Calculated properties

Al2Fe4MgSi [P4/mmm] by DFT-r2SCAN -> cell volume per atom 13 Å3/atom